transition-state theory on optB88-vdW//r2SCAN+rVV10 gives Mo(CO)6 adsorbed on a full inhibitor layer of aniline (bound by aniline → C6H6N* + ½ H2; 2.7 per nm²), less one molecule per cell, on bare W(110) slab (1.48 nm² cell, gas at 10 Pa) (remark: not checked against measurements; with estimated vibrations) a log₁₀ of the equilibrium fractional surface coverage of the undissociated molecule at 250 °C, reactions excluded of -8.7. optB88-vdW//r2SCAN+rVV10 predicts that the reaction MoOCl4 → MoOCl3* + Cl* (with one of the surface's O pulled off it and onto the Mo in the product's settled form) on amorphous HfO<sub>2</sub> with a surface F density of 6.7 nm⁻² (1.19 nm² cell) (remark: r2SCAN+rVV10 missed its lab check on barriers; a lower path may exist; an unconfirmed saddle; one patch of a glass that a learned potential made; the slab has a lower form) has a transition-state energy relative to the adsorbed state of 0.94 eV and an E<sub>TS</sub> relative to the separated reactants of -0.62 eV.